| compound | space group | system | functional | remark | result |
|---|---|---|---|---|---|
| MgZnO$_2$ | No. 26 | C on the Mg site, an ordered alloy | DD-RSH-CAM | this charge state isn't settled | nearest-neighbour C–O distance, charge state +2 1.40 Å; displacement of C from the lattice site in charge state +2 0.04 Å; nearest-neighbour C–O distance, charge state 0 1.27 Å; displacement of C from the lattice site in charge state 0 1.49 Å |
| reaction [Ga(H$_2$O)$_6$]³⁺ + C$_4$H$_{13}$N$_3$ ⇌ [Ga(C$_4$H$_{13}$N$_3$)(H$_2$O)$_3$]³⁺ + 3 H$_2$O in aqueous solution | - | ligand, in any protonation state: diethylenetriamine | LC-ωPBE-D3(BJ)/SMD//B3LYP-D4 with no outer waters | the same calculation in ωB97M-V/SMD missed its lab check; the method's mean absolute error on like measurements is 10.4 log units | log K for binding at 25 °C 31.7 |